Computed values

Calculations on Sc₅Sn₃Se [P6₃/mcm] with DFT (r2SCAN) yield a net magnetization of 0.00 Bohr magnetons per atom.
Calculations on Sr₂CaAlGe₂ [Ibam] with DFT (r2SCAN) yield a net magnetization of 0.13 Bohr magnetons per atom.
Calculations on LiMn(AsO₄)(CO₃) [P2₁] with r²SCAN+U yield a net magnetization of 0.00 Bohr magnetons per atom.
With r²SCAN+U, we obtain for Fr2NaPuCl6 [Fm-3m] a net magnetization of 0.50 Bohr magnetons per atom.